DFT results

DFT (r2SCAN) gives Ta4FeNi in I422 a bandgap calculated with spin–orbit coupling (SOC) of 0.00 eV.
DFT (r2SCAN) predicts that Pt2CuGa in I4/mmm has a G-modulus of 67.9 GPa, a Young's modulus of 184 GPa, a transverse contraction ratio of 0.36, a density of 15.6 g cm⁻³, an inverse volume compressibility of 214 GPa and a universal anisotropy index A^U of 0.67.
r2SCAN+U+rVV10 gives Rb3Hg2MnCl9 in P-3m1 a distance to the convex hull of 31 meV/atom, a density of 4.13 g cm⁻³ and a formation energy with SOC of -1.547 eV atom⁻¹.
r2SCAN+rVV10 gives Rb3InSb2 in Ibam an electron DOS effective mass of 0.16 mₑ, a conduction band effective density of states Nc at 300 K of 1.6e+18 per cm³, a ΔE to next CB of 0.54 eV, an effective mass of holes of 1.8 mₑ, a density of states effective mass of holes of 2.8 mₑ and an effective valence band density of states (300 K) of 1.2e+20 per cm³.